Simulation summary

compound & space group & theory & density [g/cm³] & energy above competing phases [meV/atom] & cohesive energy [eV/atom] & states at Fermi level [per eV per atom] \\
\hline
Ce2Rh3Si & R-3m & r2SCAN & 9.76 & 0 & 5.80 & 0.79 \\